First-principles data

rev-vdW-DF2//r²SCAN+rVV10 gives the reaction Cr(CO)6 → Cr(CO)5* + CO (neutral ligand's displacement) on β-Si3N4(0001) with 6.0 NH2 and 6.0 NH per nm² (1.50 nm² cell) (remark: not checked against measurements) an activation barrier from the adsorbed state of 1.57 eV, a transition state energy with respect to the isolated reactants of 1.24 eV, a reverse activation barrier measured from the adsorbed final state of 0.87 eV and a ΔE‡_overall, largest rise from any state to a subsequent one, desorption step included of 1.57 eV.